Crystal & Symmetry & Case & Functional & Remark & Substitutional energy [eV] \\
\hline
zinc telluride & P6$_{4}$22 & Mo$_\text{Zn}$, 1-in-12 replacement & DFT-r2SCAN & doubtful & 2.40 \\
cubic zirconium carbide & - & F$_\text{C}$, 1-in-16 replacement & DFT-HSE06 & - & -3.74 \\
Ge2Si3 & I41 & B substituting for Si (next to 1 Ge and 3 Si), 1 in 24 & DFT (LDA) & doubtful: it includes the strain energy of another functional's geometry & 0.71 \\
MgAg2Ga5 & Pbam & Zn substituting for Ga (site 2 of 3), 1 in 20 & DFT (LDA) & doubtful: it includes the strain energy of another functional's geometry & -0.02 \\
Sb$_{8}$Se$_{3}$ & C2/m & Br$_\text{Se}$ (3-fold site), 1-in-9 replacement & DFT (LDA) & doubtful: it includes the strain energy of another functional's geometry & -0.20 \\
PdGeSe$_{3}$ & C2/m & Al$_\text{Ge}$, 1-in-6 replacement & rVV10 & - & -0.92 \\
AgCu$_{4}$AuSn$_{2}$ & Amm2 & Zn$_\text{Ag}$, 1-in-4 replacement & PET-MAD-S 1.6 (machine-learned potential) & - & -0.20 \\
CdZnTe2 & R3m & Cu substituting for Zn, 1 in 7 & r2SCAN+D4 & - & 1.39 \\